1. tetragonal Al4V2Y (I4/mmm), neutral vanadium vacancy (Vac_V), periodic cell with 28 atoms: PBEsol (remark: doubtful) average DOS within approximately ±0.4 eV of the Fermi level 0.732 states/eV per atom, spin polarization around the Fermi energy -4.25 %, total magnetic moment per cell 3.195 Bohr magnetons, maximum site-projected spin moment 1.135 Bohr magnetons
2. monoclinic AgY4SeS2 (P2/m), neutral Se-on-Ag antisite (Se_Ag), periodic cell with 32 atoms: SOGGA11 average DOS within approximately ±0.4 eV of the Fermi level 0.495 states/eV per atom
3. hexagonal NbSe2 (P6_3/mmc), S incorporated on the Se sublattice (S_Se) (site 2 of 2), site fraction 1/32: rVV10 (remark: doubtful: the cells may differ in a second way, such as a distortion that only some of them made, so their differences needn't come from the stated change) average DOS within approximately ±0.4 eV of the Fermi level 0.639 states/eV per atom
4. tetragonal InCa5 (P4/mmm), Mg incorporated on the In sublattice (Mg_In), site fraction 1/4: HSE06 average DOS within approximately ±0.4 eV of the Fermi level 0.733 states/eV per atom